B2GP-PLYP-D3(BJ)//ωB97X-D3(BJ) predicts that the gas-phase dissociative electron attachment e⁻ + Cr(acac)2 → Cr(acac) + acac⁻ (acac: acetylacetonato) (remark: not checked against measurements) has a thermochemical threshold energy at 0 K of 2.71 eV.